PBE0-D3(BJ) on r2SCAN+rVV10 geometries predicts that the reaction Si-O + NH3 → Si-NH2 + H-O of one molecule with one Si-O bond in borophosphosilicate glass with three B and two P to 14 Si (modelled as Si28B6P4O75) (at one 1.61 Å bond picked as typical, with the attacked Si bonded to 4 O, and the leaving O to 2 Si at an angle of 139° to the bond) (remark: the glass is a bond-switching model; a higher saddle may lie on the way) has a computed band gap Eg at Γ for the transition structure of 7.32 eV.
optB88-vdW//rev-vdW-DF2 predicts that Al–Cl bond cleavage in adsorbed Al(CH3CH(CH2)CH3)Cl to give adsorbed Al(CH3CH(CH2)CH3) and Cl on Al/Ni-terminated NiAl(110) (remark: this method puts whole depositions too far uphill) has an energy of reaction with all species adsorbed separately of 0.49 eV.
r2SCAN-D4/SMD//B3LYP-D4 with 12 explicit outer waters predicts that the aqueous equilibrium [WO3(OH)]⁻ + C3H4O4 ⇌ [WO2(C3H2O4)(OH)(H2O)]⁻ (ligand, in any protonation state: malonate) (remark: not checked against measurements, and ωB97M-V/SMD's mean absolute error on binding constants is 1.8 log units) has a decimal logarithm of the equilibrium constant K at 25 °C of 5.9.
r2SCAN+rVV10 gives Al0.67Sc0.33N:Ga (33.3 cat%), layered hexagonal structure with the layers fixed flat (fully relaxed, single Sc16Al16Ga16N48 SQS) an effective coordination number of Al of 4.4, a mean bond distance of Al to its bonded neighbours of 1.970 Å, an effective coordination number of Ga of 4.3, a mean bond distance of Ga to its bonded neighbours of 2.010 Å, an effective coordination number of Sc of 4.8 and a mean bond distance of Sc to its bonded neighbours of 2.119 Å.
ωB97M-V//ωB97X-D3(BJ) gives gaseous Mo(CO)5(PH3) (name: pentacarbonyl(phosphine)molybdenum) (remark: the ion is at best metastable) a ΔE_relax (anion, neutral geometry → anion geometry) of -0.15 eV.
transition-state theory on rev-vdW-DF2//r2SCAN+rVV10 gives MoCl5 adsorbed on a full inhibitor layer of pyrrole (bound by pyrrole + OH* → C4H4N* + H2O; 2.7 per nm²) on a-Al2O3 (7.2 OH/nm²) (surface cell area 1.11 nm²) (remark: not checked against measurements; one patch of a glass that a learned potential made; the slab has a lower form; with estimated vibrations) an Arrhenius desorption activation energy of the intact molecule at 400 °C of 1.14 eV, a log10(k_des/s⁻¹) for molecular desorption at 250 °C of 8.4, a log10(k_des/s⁻¹) for molecular desorption at 400 °C of 10.9 and a log10(k_des/s⁻¹) for molecular desorption at 550 °C of 12.4.
ωB97M-V//ωB97X-D3(BJ) predicts that the gas-phase dissociative ionization e⁻ + Zr(MeCp)2(OMe) → Zr(MeCp)(OMe)⁺ + MeCp + 2 e⁻ (remark: not checked against measurements) has a thermochemical threshold Eth(0 K) of 9.97 eV.
rev-vdW-DF2 on r2SCAN+rVV10 geometries gives the reaction Ti-O + HF → Ti-F + H-O of one molecule with one Ti-O bond in amorphous-phase TiO2 (for one 1.79 Å Ti–O bond selected for low product energy, attacked Ti coordinated by 5 O, leaving O by 2 Ti, Ti–O–Ti angle 138°) (remark: not checked against measurements; a learned potential made the glass; other bonds change too; the search is unsure in glasses with a metal) a reactant complex energy with respect to the isolated molecule and the empty glass of -0.22 eV.
ωB97M-V/SMD//B3LYP-D4 with 12 explicit outer waters gives the [Mn(CH2N5)(H2O)5]⁺ cation in water (octahedral, sextet, ligand bound by 1 ring N; ligand, in any protonation state: 5-aminotetrazolate) a sum of IAO charges on the outer-shell water molecules of 0.22 e.
ωB97M-V//ωB97X-D3(BJ) gives the gas-phase dissociative ionization e⁻ + Zr(OMe)2 → Zr(OMe)⁺ + OCH3 + 2 e⁻ (remark: not checked against measurements; a ground state's spin is unsure; spin-contaminated) a thermochemical threshold Eth(0 K) of 10.86 eV.
r2SCAN+rVV10//PBE0-D3(BJ) predicts that the gas-phase reaction Zn(C2H5)(dmap) → Zn(C2H5)(CH3) + CH3N(CH3)CH2CHO (dmap: 1-dimethylamino-2-propoxide) (remark: not checked against measurements) has a reaction enthalpy at 298 K of 162.3 kJ mol⁻¹.
hybrid DFT (HSE06) predicts that tetragonal CaNi2P2 (space group I4/mmm) (remark: not checked against measurements) has an AFS (sum of spin-up and spin-down) of 24.5 Å⁻², an average carrier speed at the Fermi level of 7.27 ×10⁵ m/s and a density of states at the Fermi level of 0.299 states/(eV atom).
ωB97M-V//ωB97X-D3(BJ) predicts that gaseous NFBr2 (name: dibromofluoroamine) (remark: not checked against measurements; spin-contaminated) has an anion VDE (highly stretched anion) of 3.33 eV.
rev-vdW-DF2 predicts that the reaction SiSiSi* → Si2* + Si* on Rh(111) (remark: not checked against measurements; an adsorbate's atoms are at most weakly bonded to each other) has an energy of reaction with all species adsorbed separately of -0.12 eV.
ωB97M-V//ωB97X-D3(BJ) predicts that the gas-phase dissociation EtOH⁺ → OEt⁺ (rearranged) + H (parent molecule: ethanol) (remark: not checked against measurements) has a fragmentation energy at 0 K of 0.42 eV.
rev-vdW-DF2 gives the elementary step BH2* + * → BH* + H* on Ru(10-11) (remark: this method missed its lab check) an Ea from the adsorbed reactant of 0.07 eV.
DFT (r2SCAN) gives a free-standing 0.57 nm diameter [111] nanowire of Nb (space group Im-3m) (4 atoms per repeat, 300 K, current along the wire) (remark: not checked against measurements; magnetic here, unlike the bulk, perhaps spuriously) a ballistic conductance at -0.2 eV relative to the Fermi level of 3.83 G₀, a ballistic conductance at -0.1 eV relative to the Fermi level of 3.51 G₀, a ballistic conductance at +0.1 eV relative to the Fermi level of 4.27 G₀ and a ballistic conductance at +0.2 eV relative to the Fermi level of 5.13 G₀.
DFT (r2SCAN) predicts that an In atom (bonded to 5 O and 1 H; to 6 O without the defect; 2.07 Å from the defect) at an O vacancy holding two H (charge 0; as two H on metals; the missing O was bonded to 2 In and 2 Ga; nearest metals Ga at 2.1 Å, In at 2.1 Å, Ga at 2.2 Å, In at 2.5 Å and Ga at 3.3 Å) in amorphous oxide of In and Ga in the atomic ratio 3:1 (remark: such values missed their lab check, which had only other elements; a learned potential made the glass; the sign means little, as η is near 1) has a ¹¹⁵In nuclear quadrupole coupling constant (C_Q) of -213 MHz and an electric field gradient asymmetry parameter of 0.97.
DFT (r2SCAN) predicts that intergranular diffusion of Ag in fcc Au along the (321)[-111] symmetric tilt CSL boundary (Σ7) (remark: this method missed its lab check) has an Em(Ag_Au–V_Au) along [-111] of 0.43 eV and an Em(Ag_Au–V_Au) along [1-45] of 0.50 eV.
ωB97M-V//r2SCAN+rVV10 predicts that the reaction GaH2* + F* → Ga vacancy + GaH2F(g) at a top Ga atom (originally bonded to 3 F and 2 O) on fluorinated beta-Ga2O3(010), 11.6 F/nm² (1.37 nm² supercell) (remark: not checked against measurements; a state may be metastable; the surface is metastable, as it has a lower form) has a desorption energy of the volatile etch product of 3.38 eV.
rev-vdW-DF2 gives Co(CO)3 adsorbed on Co/Si-terminated CoSi2(110) a total net Bader charge summed over the adsorbate atoms of -0.36 e, a Δφ on adsorption at 1.21 nm² per adsorbate of 0.35 eV and a maximum harmonic vibrational wavenumber of the adsorbate of 2026 cm-1.
HSE06 (partly with r2SCAN force constants) + T-matrix and Boltzmann transport predicts that Ce_Al in aluminum nitride (q = +1, w/o free-carrier scattering, directional avg.) (remark: the same calculation in r2SCAN missed its lab check on dopants that give free carriers; the defect's scattering is probably a little low) has a defect concentration nd that lowers κL by 10% at 300 K of 1.6e+18 cm^-3 and a defect concentration nd that lowers κL by 50% at 300 K of 3.7e+19 cm^-3.
ωB97X-D3(BJ) predicts that gaseous Zn(C2H5)F has a total dipole moment of 2.90 D.
DFT (r2SCAN) predicts that W_Al in monoclinic Al7BN8 (space group Cm) (alloy with ordered site occupancy, 4b crystallographic site with 4 adjacent nitrogen atoms, 1.90 Å away on average) has a net atomic charge of W from Bader analysis, defect charge state +3 of 2.54 e, a net atomic charge of W from Bader analysis, defect charge state +2 of 2.25 e, a net atomic charge of W from Bader analysis, defect charge state +1 of 1.92 e and a net atomic charge of W from Bader analysis, defect charge state -1 of 1.04 e.
LAK on r2SCAN geometries gives an O atom (bonded to 3 Zn; 3.25 Å from the defect) at interstitial H (charge -1; as H on metal; nearest metals Zn at 1.6 Å, Zn at 1.7 Å, Zn at 2.2 Å, Zn at 2.8 Å and Zn at 3.2 Å) in amorphous oxide of Ga and Zn in the atomic ratio 1:5 (remark: such values missed their lab check; a learned potential made the glass; usually not the lowest form at this charge; includes a lasting rearrangement of the glass) a NQCC C_Q for ¹⁷O of 2.67 MHz.
ωB97M-V//ωB97X-D3(BJ) predicts that H atom elimination from HCHO upon gas-phase electron capture to leave the HCO⁻ anion (remark: not checked against measurements) has a thermochemical threshold Eth(0 K) of 3.36 eV.
DFT (r2SCAN) predicts that the H_i–As_Si center in quartz (silicon dioxide) (space group P3221) (overall spin moment 1 μB when the defect charge is +1, 0 μB when it is 0, metastable arrangement when it is 0) (remark: one charge is never the lowest (negative U); such barriers missed their lab check, and real ones can be far lower) has a classical barrier to electron trapping by the defect in charge state +1, from configuration-coordinate curves of 2.12 eV, a Marcus barrier for electron capture in charge state +1 of 2.32 eV, a classical barrier for hole capture at charge state 0 (configuration-coordinate diagram) of 0.00 eV and a Marcus-theory energy barrier to hole capture, initial charge 0 of 0.00 eV.
transition-state theory on rev-vdW-DF2//r2SCAN+rVV10 gives the reaction SiH3CH3(g) → SiH2CH3* + H* (dissociative adsorption) at the two atoms of the upper terrace's last dimer (bare Si and bare Si) on otherwise hydrogen-covered silicon (001)-(2×1) surface with SB steps in the rebonded configuration (4.73 nm² supercell) (remark: r2SCAN+rVV10 missed its lab check on barriers) a lg(r/s⁻¹) per free surface site, gas → TS, 1 Torr, 400 °C of 1.9, a lg(r/s⁻¹) per free surface site, gas → TS, 1 Torr, 600 °C of 1.9, a lg(r/s⁻¹) per free surface site, gas → TS, 1 Torr, 800 °C of 1.9, a lg(r/s⁻¹) per free surface site, gas → TS, 1 Torr, 1000 °C of 2.0, a log10 of the rate constant in s⁻¹ from the adsorbed state at 400 °C of 10.3 and a log10 of the rate constant in s⁻¹ from the adsorbed state at 600 °C of 10.6.
LAK on r2SCAN geometries predicts that an H atom (of a hydroxyl; nearest O at 0.978 and 1.97 Å; its O has Zn at 1.96 Å (which has 5 O), Zn at 2.10 Å (4 O), In at 2.25 Å (5 O)) at interstitial H (charge -1; as a hydroxyl; nearest metals Zn at 2.4 Å, In at 2.6 Å, In at 2.6 Å, Zn at 2.8 Å and In at 3.2 Å) in InGaZnO4 with an amorphous structure (remark: such values missed their lab check, which had only other elements; a learned potential made the glass; it may ionize in a larger cell; metals trap two of the electrons, and in HSE06 such forms are almost never as stable as charge +1; includes a lasting rearrangement of the glass) has a ²H quadrupolar coupling constant (C_Q) of 0.256 MHz and an electric field gradient asymmetry parameter of 0.07.
DFT (PBEsol) predicts that cubic Na3Pt4Ge4 (space group I-43m) (structure optimized with r2SCAN) has a ρ₀λ figure of merit in the constant-mean-free-path approximation of 24.8 ×10⁻¹⁶ Ω m².
B3LYP-D4/C-PCM with no outer waters gives [SnCl2(OH)2(H2O)2] dissolved in water (octahedral, S = 0) a minimum Sn–Cl bond length of 2.416 Å, a maximum Sn–Cl bond length of 2.425 Å, a Sn–O distance to the hydroxido ligand of 2.019 Å, a d_min(Sn–OH2) of 2.281 Å and a greatest tin–oxygen bond length to an aqua ligand of 2.287 Å.
DFT (r2SCAN) predicts that the S–vacancy complex in cubic molybdenum (space group Im-3m) (remark: not checked against measurements) has a log₁₀(N_vac/N_host) for a trapped S fraction of 0.5 at T = 100 °C of -78.0, a log₁₀(N_vac/N_host) for a trapped S fraction of 0.5 at T = 400 °C of -44.0 and a log₁₀(N_vac/N_host) for a trapped S fraction of 0.5 at T = 800 °C of -28.2.